Ruddlesden-Popper Ba2ZrO4 (I4/mmm), Nb on Zr's site, in the growth that favours it most by r2SCAN with HSE06 band edges (remark: further charges may be stable) -> formation energy at the VBM for charge state +1 -3.83 eV, formation energy at the VBM for charge state -1 4.65 eV, formation energy at the VBM for charge state -2 9.40 eV
WO3 (P-421m), interstitial O, in the growth that favours it most by r2SCAN with HSE06 band edges (remark: The perfect crystal gains by a distortion that a defect or a carrier set off in another calculation, so it is probably unstable at 0 K, and these numbers are for the undistorted form) -> formation energy at the VBM for charge state +2 0.05 eV, formation energy at the VBM for charge state +1 1.27 eV, formation energy at the VBM for charge state 0 2.69 eV, formation energy at the VBM for charge state -1 5.17 eV, formation energy at the VBM for charge state -2 6.80 eV
Y3CuO6 (yttrium copper oxide) (No. 2), vanadium incorporated on the copper sublattice, in equilibrium with the phases into which the crystal would decompose by r2SCAN with HSE06 band edges (remark: further charges may be stable) -> formation energy at the VBM for charge state +2 -0.28 eV
cubic Hf3N4 (No. 220), vanadium incorporated on the hafnium sublattice, in equilibrium with the phases into which the crystal would decompose by r2SCAN with HSE06 band edges -> formation energy at the VBM for charge state +1 0.79 eV, formation energy at the VBM for charge state 0 1.39 eV, formation energy at the VBM for charge state -1 2.61 eV, formation energy at the VBM for charge state -2 4.44 eV, formation energy at the VBM for charge state -3 7.38 eV
Y2Mo4O15 (yttrium molybdenum oxide) (No. 14), oxygen self-interstitial, in the growth that favours it most by r2SCAN with HSE06 band edges -> formation energy at the VBM for charge state +1 0.78 eV
trigonal YOF, gadolinium incorporated on the yttrium sublattice, in the growth that favours it most by r2SCAN with HSE06 band edges (remark: further charges may be stable) -> formation energy at the VBM for charge state 0 0.03 eV, formation energy at the VBM for charge state -1 6.20 eV
Tb2Ti2O5S2 (No. 139), niobium incorporated on the titanium sublattice, in the growth that favours it most by r2SCAN with HSE06 band edges (remark: further charges may be stable) -> formation energy at the VBM for charge state +1 -1.05 eV, formation energy at the VBM for charge state 0 0.84 eV
Sr4AlNbO8 (strontium aluminum niobium oxide) (No. 14), niobium vacancy, in the growth that favours it most by r2SCAN with HSE06 band edges (remark: further charges may be stable) -> formation energy at the VBM for charge state +1 3.29 eV, formation energy at the VBM for charge state 0 4.35 eV, formation energy at the VBM for charge state -1 5.66 eV, formation energy at the VBM for charge state -2 8.13 eV, formation energy at the VBM for charge state -3 10.29 eV, formation energy at the VBM for charge state -4 12.68 eV
Ba2Al2O5 (barium aluminum oxide) (No. 74), titanium incorporated on the aluminum sublattice, site 4a at 0 0 0, in the growth that favours it most by r2SCAN with HSE06 band edges (remark: The perfect crystal gains by a distortion that a defect or a carrier set off in another calculation, so it is probably unstable at 0 K, and these numbers are for the undistorted form; Its formation energy is below zero at every Fermi level, so either the crystal takes up this defect in bulk, or a competing phase that would limit it isn't listed) -> formation energy at the VBM for charge state 0 -0.76 eV
Ba2MgMoO6 (Fm-3m), La on Ba's site, in the growth that favours it most by r2SCAN with HSE06 band edges (remark: further charges may be stable) -> formation energy at the VBM for charge state +1 -2.87 eV, formation energy at the VBM for charge state 0 0.01 eV
AgCuCdSiTe4 (No. 82), manganese incorporated on the copper sublattice, in the growth that favours it most by r2SCAN+rVV10 with HSE06 band edges (remark: further charges may be stable) -> formation energy at the VBM for charge state +1 0.12 eV
La3YO6 (lanthanum yttrium oxide) (No. 206), yttrium antisite on the lanthanum site, in the growth that favours it most by r2SCAN with HSE06 band edges -> formation energy at the VBM for charge state +2 -0.75 eV
Na8Ga2O7 (sodium gallium oxide) (No. 14), cobalt incorporated on the gallium sublattice, site 4e at 0.19 0.72 0.15, in the growth that favours it most by r2SCAN with HSE06 band edges -> formation energy at the VBM for charge state 0 0.09 eV
SrCa3Ge2 (Pmc21), Mn on Ca's site, site 2a at 0 0.33 0.37, in the growth that favours it most by r2SCAN with HSE06 band edges -> formation energy at the VBM for charge state 0 0.71 eV
Sr3ZnPtO6 (strontium zinc platinum oxide) (No. 167), platinum antisite on the zinc site, in the growth that favours it most by r2SCAN with HSE06 band edges -> formation energy at the VBM for charge state +1 -0.56 eV, formation energy at the VBM for charge state 0 0.32 eV
Ga2SiS (No. 122), silicon vacancy, in the growth that favours it most by r2SCAN with HSE06 band edges (remark: further charges may be stable) -> formation energy at the VBM for charge state -3 6.11 eV, formation energy at the VBM for charge state -4 8.11 eV
Cu2MgO4 (copper magnesium oxide) (No. 88), copper antisite on the magnesium site, in equilibrium with the phases into which the crystal would decompose by r2SCAN with HSE06 band edges -> formation energy at the VBM for charge state 0 0.67 eV
AgSbF6 (No. 206), nickel incorporated on the antimony sublattice, in the growth that favours it most by r2SCAN with HSE06 band edges (remark: further charges may be stable) -> formation energy at the VBM for charge state 0 0.42 eV, formation energy at the VBM for charge state -1 1.54 eV, formation energy at the VBM for charge state -2 4.10 eV, formation energy at the VBM for charge state -3 7.79 eV
Er2Ge2O7 (P41212), Sb on Ge's site, in the growth that favours it most by r2SCAN with HSE06 band edges (remark: further charges may be stable) -> formation energy at the VBM for charge state +1 -2.02 eV, formation energy at the VBM for charge state 0 1.76 eV, formation energy at the VBM for charge state -1 5.41 eV
BaAgSeF (No. 129), barium antisite on the silver site, in the growth that favours it most by r2SCAN with HSE06 band edges (remark: further charges may be stable) -> formation energy at the VBM for charge state +1 1.31 eV
BaSF (No. 12), chlorine incorporated on the fluorine sublattice, in the growth that favours it most by r2SCAN with HSE06 band edges (remark: further charges may be stable) -> formation energy at the VBM for charge state 0 1.08 eV
Al4TiO8 (aluminum titanium oxide) (No. 12), niobium incorporated on the titanium sublattice, in the growth that favours it most by r2SCAN with HSE06 band edges (remark: further charges may be stable) -> formation energy at the VBM for charge state +1 -3.12 eV, formation energy at the VBM for charge state 0 0.24 eV
Ba2Hf3O8 (barium hafnium oxide) (No. 12), barium antisite on the hafnium site, site 4h at 0 0.26 0.5, in the growth that favours it most by r2SCAN with HSE06 band edges -> formation energy at the VBM for charge state -1 5.87 eV, formation energy at the VBM for charge state -2 7.54 eV
ZnInGaO4 (zinc indium gallium oxide) (No. 160), hafnium incorporated on the zinc sublattice, in the growth that favours it most by r2SCAN with HSE06 band edges (remark: further charges may be stable) -> formation energy at the VBM for charge state +2 -4.70 eV, formation energy at the VBM for charge state +1 -1.80 eV, formation energy at the VBM for charge state 0 1.18 eV
Ba3Sn2O7 (barium tin oxide) (No. 139), lanthanum incorporated on the barium sublattice, site 4e at 0 0 0.19, in the growth that favours it most by r2SCAN with HSE06 band edges (remark: further charges may be stable) -> formation energy at the VBM for charge state +1 -2.59 eV, formation energy at the VBM for charge state 0 0.93 eV
HfSnO4 (hafnium tin oxide) (No. 65), aluminum incorporated on the hafnium sublattice, in the growth that favours it most by r2SCAN with HSE06 band edges (remark: further charges may be stable) -> formation energy at the VBM for charge state 0 2.10 eV, formation energy at the VBM for charge state -1 3.19 eV
AgMnO4 (silver manganese oxide) (No. 14), cadmium incorporated on the silver sublattice, in equilibrium with the phases into which the crystal would decompose by r2SCAN with HSE06 band edges (remark: further charges may be stable) -> formation energy at the VBM for charge state +1 -0.25 eV
Te2SO7 (No. 31), vanadium incorporated on the tellurium sublattice, in the growth that favours it most by r2SCAN+rVV10 with HSE06 band edges (remark: further charges may be stable) -> formation energy at the VBM for charge state +1 -0.92 eV, formation energy at the VBM for charge state 0 1.06 eV, formation energy at the VBM for charge state -1 3.55 eV
K2Zn(H2P2O7)2·2H2O (No. 2), hydrogen vacancy, site 2i at 0.45 0.23 0.43, in the growth that favours it most by r2SCAN with HSE06 band edges -> formation energy at the VBM for charge state +1 0.94 eV, formation energy at the VBM for charge state 0 2.04 eV, formation energy at the VBM for charge state -1 3.92 eV
ordered Cd0.75Zn0.25O (No. 31), nitrogen incorporated on the oxygen sublattice, site 4b at 0.23 0.68 0.6, in the growth that favours it most by r2SCAN with HSE06 band edges -> formation energy at the VBM for charge state 0 3.17 eV, formation energy at the VBM for charge state -1 4.51 eV
TlAlGeS3 (P21/m), Mn on Ge's site, in the growth that favours it most by r2SCAN with HSE06 band edges (remark: further charges may be stable) -> formation energy at the VBM for charge state +2 1.52 eV, formation energy at the VBM for charge state 0 0.62 eV, formation energy at the VBM for charge state -1 1.43 eV
YScO3 (yttrium scandium oxide) (No. 73), scandium self-interstitial, in the growth that favours it most by r2SCAN with HSE06 band edges -> formation energy at the VBM for charge state +1 -1.17 eV